Simulation summary

According to HSE06, Nb-site Ta in tetragonal NbRu2Ni (P4/mmm) (1 in 8) (remark: doubtful: it includes the strain energy of another functional's geometry) has a substitutional energy of -0.3 eV.

At the PBEsol level, tetragonal MgGa2Te4 (I-42m) shows an elastic Debye temperature θ_D of 178.4 K.

According to PBEsol+DMFT, Mg14YMn (P-6m2) has a highest long-lived on-site d-electron moment in the paramagnetic (PM) phase of 3.699 μ_B and a largest instantaneous d-shell magnetic moment of 3.768 μ_B.

At the PET-OMat-S (machine-learned potential) level, monoclinic ordered Hf0.5Ti0.5MoN2 (C2/m) shows a modulus of rigidity (Hill average) of 152.7 GPa, a modulus of elasticity (Hill average) of 386.9 GPa, a ν_VRH of 0.266, a polycrystalline longitudinal sound velocity of 7.168 km s⁻¹, a transverse elastic wave velocity in the polycrystal of 4.045 km s⁻¹ and an elastic Debye temperature θ_D of 610.9 K.